At the PBEsol level, zinc blende GaAs (F-43m, No. 216) shows a calculated VBM–CBM gap of 0.37 eV. As measured, it has a band gap of 1.4 eV (300 K).